| Formula | Symmetry | Theory | E_form [eV/atom] |
|---|---|---|---|
| tetragonal Sr3Rh4Pd2Zn6 | I4/mmm | r2SCAN+rVV10 | -0.42 |
| tetragonal KNa2Cu3Te3 | P4/nmm | r2SCAN+rVV10 | -0.58 |
| monoclinic YZrI6 | P2/m | r2SCAN+rVV10 | -1.34 |
| tetragonal SrTa2Nb2O6 | P4/mmm | r2SCAN meta-GGA | -2.66 |